[r2SCAN+rVV10] C8H13ClN2O4Pd [P2_1/m]: field gradient Vzz (N) = -4.55 ×10²¹ V/m², field gradient's asymmetry (N) = 0.08, quadrupole coupling size (N) = 2.25 MHz, highest NQR line (N) = 1.73 MHz, field gradient Vzz (Cl) = -0.21 ×10²¹ V/m², field gradient's asymmetry (Cl) = 0.13